| Compound | Space group | Functional | Remark | Mixing energy relative to ZrSiO4 and TiSiO4 in the I41/amd structure [meV per atom] |
|---|---|---|---|---|
| O8Si2TiZr | I-4m2 | HSE06 | doubtful: it includes the strain energy of another functional's geometry | 24.45 |